Simulation summary

- N(CH$_{3}$)$_{2}$(ads) → CH$_{3}$NCH$_{2}$(ads) + H(ads) on Si-terminated PtSi(011) (axes b < a < c): r2SCAN+rVV10//rev-vdW-DF2 (remark: the same calculation in rev-vdW-DF2 missed its lab check) activation energy from the adsorbed reactant 0.76 eV
- reaction CH$_{3}$C(O)CHC(CH$_{2}$)O* → CH$_{3}$C(CH)O* + CH$_{2}$CO* on Si-terminated MnP-type RhSi(011) (axes b < a < c): rev-vdW-DF2 (remark: this method missed its lab check) activation energy from the adsorbed reactant 1.24 eV
- reaction Mo(N(CH3)2)2(NH3)* → Mo(HN(CH3)2)(N(CH3)2)(NH2)* on Mo/N-terminated β-Mo2N(001): RPBE//rev-vdW-DF2 (remark: close to its periodic image, so may depend on the cell's size; further bonds break past the saddle) activation energy from the adsorbed reactant 1.30 eV
- reaction Ir(EtCp)(cod)* → Ir(cod)* + (EtCp)* on Ir(111) precovered with 1.2 (EtCp) per nm², 1.61 nm² cell, cod: 1,5-cyclooctadiene: optB88-vdW//rev-vdW-DF2 (remark: the same calculation in rev-vdW-DF2 missed its lab check on clean surfaces' barriers; the barrier may be too high, as the path starts above the reactants' lowest state; the saddle is mainly another motion than the bond's breaking) activation energy from the adsorbed reactant 1.34 eV
- the reaction Ni(EtCp)* → Ni(cyclo[C(CHCH3)CHCHCHCH])* + H* on Ni/Si-terminated NiSi(111): optB88-vdW//rev-vdW-DF2 (remark: the same calculation in rev-vdW-DF2 missed its lab check; the barrier may be too low, as DFT didn't follow the whole path) activation energy from the adsorbed reactant 0.70 eV
- the reaction CCHCHC* → CHCHC* + C* on Al-terminated γ-TiAl(110): r2SCAN+rVV10//rev-vdW-DF2 (remark: the same calculation in rev-vdW-DF2 missed its lab check; the slab's lower magnetic state isn't used) activation energy from the adsorbed reactant 1.54 eV
- Al(CH$_{3}$CH(CH$_{2}$)CH$_{3}$)2Cl* → Al(CH$_{3}$CH(CH$_{2}$)CH$_{3}$)Cl* + CH$_{3}$CH(CH$_{2}$)CH$_{3}$* on the Al/Ni-terminated NiAl(110) surface: rev-vdW-DF2 (remark: this method missed its lab check) activation energy from the adsorbed reactant 0.28 eV, TS energy vs. gas-phase reactant -1.26 eV
- surface reaction cyclo[CCCH(O)CHCH](ads) → cyclo[CCCCH(O)CH](ads) + H(ads) on Ru(10$\bar{1}$5): optB88-vdW//rev-vdW-DF2 (remark: the same calculation in rev-vdW-DF2 missed its lab check) activation energy from the adsorbed reactant 0.85 eV
- CH$_{2}$CCH* → CH$_{2}$* + CHC* step on the Si-terminated IrSi(011) surface, indexed with b < a < c: r2SCAN+rVV10//rev-vdW-DF2 (remark: the same calculation in rev-vdW-DF2 missed its lab check) activation energy from the adsorbed reactant 1.69 eV
- reaction SiH3SiHSiH3* → SiH3SiH* + SiH3* on Si/Ti-terminated C54-TiSi2(131) (axes a < b < c): rev-vdW-DF2 (remark: this method missed its lab check; the saddle has no imaginary mode on a rigid slab; the barrier may be too low, as DFT didn't follow the whole path) activation energy from the adsorbed reactant 0.06 eV
- dissociation of adsorbed Cp into cyclo[CCHCHCHCH]* and H* on the N/Ti-terminated TiN(100) surface: RPBE//rev-vdW-DF2 activation energy from the adsorbed reactant 2.21 eV
- chain-breaking step C6* → 2 CCC* on the Si-terminated CoSi$_{2}$(111) slab, chain-C6: a chain of bare carbon atoms: RPBE//rev-vdW-DF2 (remark: the surface itself rearranges; a much lower path may exist) activation energy from the adsorbed reactant 2.10 eV
- reaction Cu(P(CH3)3)* → Cu* + P(CH3)3* on Al-terminated θ-CuAl2(001) precovered with 10.9 Al per nm², lateral cell area: 1.46 nm²: r2SCAN+rVV10//rev-vdW-DF2 (remark: the same calculation in rev-vdW-DF2 missed its lab check on clean surfaces' barriers) activation energy from the adsorbed reactant 0.77 eV, E$_{a}$ of the reverse step, with the products adsorbed apart as the reference 0.80 eV, transition-state destabilisation relative to the clean surface, both energies referenced to the gas (positive = less stable) -0.66 eV
- CF$_{3}$C(O)O(ads) → CF$_{3}$CO(ads) + O(ads) on the Rh(211) surface: rev-vdW-DF2 (remark: this method missed its lab check) activation energy from the adsorbed reactant 1.26 eV
- reaction CH* → C* + H* on Si-terminated tetragonal MoSi2(112): RPBE//rev-vdW-DF2 (remark: the surface itself rearranges) activation energy from the adsorbed reactant 1.91 eV
- elementary step CH$_{3}$CCHCCH$_{3}$* → CH$_{3}$CCHCCH$_{2}$* + H* at the Al/Ir-terminated (110) surface of IrAl: rev-vdW-DF2 (remark: this method missed its lab check) activation energy from the adsorbed reactant 1.13 eV
- the reaction Ru(Me-amd)2(CO)2* → Ru(Me-amd)(CO)2* + Me-amd* on Ru/Si-terminated CsCl-type RuSi(110), Me-amd: N,N'-dimethylacetamidinate: optB88-vdW//rev-vdW-DF2 (remark: the same calculation in rev-vdW-DF2 missed its lab check; DFT didn't follow the whole path) activation energy from the adsorbed reactant 0.39 eV, TS energy vs. gas-phase reactant -0.71 eV
- reaction Al(CH3CH(CH2)CH3)(Cp)* → Al(CH3CH(CH2)CH3)* + (Cp)* on Al-terminated RuAl(100): RPBE//rev-vdW-DF2 activation energy from the adsorbed reactant 0.47 eV
- PF$_{3}$(ads) → PF$_{2}$(ads) + F(ads) on the Co(0001) surface: RPBE//rev-vdW-DF2 activation energy from the adsorbed reactant 1.20 eV, TS energy vs. gas-phase reactant 0.35 eV
- reaction cyclo[CH$_{2}$CH$_{2}$CH$_{2}$CHCH]* → cyclo[CH$_{2}$CH$_{2}$CHCHCH]* + H* on Si-terminated NiSi$_{2}$(111): rev-vdW-DF2 (remark: this method missed its lab check) activation energy from the adsorbed reactant 1.02 eV, TS energy vs. gas-phase reactant -0.21 eV
- surface reaction Al(N(CH$_{3}$)$_{2}$)(CH$_{3}$O)(ads) → Al(CH$_{3}$O)(ads) + N(CH$_{3}$)$_{2}$(ads) on the Al termination of Al$_{3}$Ta(110): rev-vdW-DF2 (remark: this method missed its lab check) activation energy from the adsorbed reactant 1.05 eV
- CH$_{3}$C(O)CH$_{2}$O(ads) → CH$_{3}$C(CH$_{2}$)O(ads) + O(ads) on the Cu(111) surface: optB88-vdW//rev-vdW-DF2 (remark: the same calculation in rev-vdW-DF2 missed its lab check) activation energy from the adsorbed reactant 0.95 eV
- elementary step COOH* + * → CO* + OH* on Si-terminated Mo$_{3}$Si(110): RPBE//rev-vdW-DF2 (remark: the saddle is mainly another motion than the bond's breaking) activation energy from the adsorbed reactant 0.51 eV
- surface reaction CH$_{3}$N(a) → CH$_{2}$N(a) + H(a) on the Si termination of HfSi(210) (unit cell axes b < c < a): RPBE//rev-vdW-DF2 activation energy from the adsorbed reactant 1.08 eV
- reaction Ti(N(CH3)2)2(Cp)* → Ti(N(CH3)2)(Cp)* + N(CH3)2* on Si-terminated TiSi(210) (axes b < c < a): rev-vdW-DF2 (remark: this method missed its lab check) activation energy from the adsorbed reactant 0.37 eV
- elementary step SiI$_{2}$CH$_{3}$* + * → CH$_{3}$* + SiI$_{2}$* on Si-terminated TaSi$_{2}$(10$\bar{1}$2): optB88-vdW//rev-vdW-DF2 (remark: the same calculation in rev-vdW-DF2 missed its lab check) activation energy from the adsorbed reactant 1.08 eV
- CH$_{3}$Cl(ads) → CH$_{3}$(ads) + Cl(ads) on the W(110) surface: r2SCAN+rVV10//rev-vdW-DF2 (remark: the same calculation in rev-vdW-DF2 missed its lab check; a structure isn't fully relaxed) activation energy from the adsorbed reactant 0.17 eV, TS energy vs. gas-phase reactant -0.60 eV
- elementary step CH$_{3}$CH$_{2}$CH$_{3}$* → CH$_{3}$CH$_{2}$CH$_{2}$* + H* at the Al/Co-terminated (110) surface of CoAl: rev-vdW-DF2 (remark: this method missed its lab check) activation energy from the adsorbed reactant 0.61 eV, TS energy vs. gas-phase reactant 0.26 eV
- dissociation of adsorbed WI$_{2}$ into WI* and I* on Si-terminated t-WSi$_{2}$(112) (tetragonal): rev-vdW-DF2 (remark: this method missed its lab check) activation energy from the adsorbed reactant 0.25 eV
- the reaction Al(CH3CH(CH3)O)I2* → AlI2* + CH3CH(CH3)O* on Al-terminated Al3Ti(110): optB88-vdW//rev-vdW-DF2 (remark: the same calculation in rev-vdW-DF2 missed its lab check) activation energy from the adsorbed reactant 0.83 eV, TS energy vs. gas-phase reactant -2.14 eV
- PF$_{3}$_ad → PF$_{2}$_ad + F_ad on δ-Ni$_{2}$Si (100) (Ni-terminated, axes b < a < c): optB88-vdW//rev-vdW-DF2 (remark: the same calculation in rev-vdW-DF2 missed its lab check) activation energy from the adsorbed reactant 1.16 eV, TS energy vs. gas-phase reactant -0.47 eV
- reaction HI* → H* + I* on N-terminated ε-TaN(10-11): optB88-vdW//rev-vdW-DF2 (remark: the same calculation in rev-vdW-DF2 missed its lab check) activation energy from the adsorbed reactant 0.20 eV, TS energy vs. gas-phase reactant -0.95 eV